DFT results

AgScSi$_2$O$_6$ (space group No. 15); r2SCAN; incompressibility 124 GPa